First-principles data

According to DFT-LDA, Cr2AgS4 (chromium silver sulfide) [C2/m] has a density of states within about 0.2 eV of the Fermi level of 0.409 states/eV per atom, a spin polarisation near the Fermi level of 90.46 % and a largest spin moment on one atom of 2.627 μB.

According to MS-PBEl, the (11-20) facet of Mg2NiSi (magnesium nickel silicide) [P63/mmc] (film 8.2 angstroms in thickness) has a density of states within about 0.2 eV of the Fermi level of 0.257 states/eV per atom.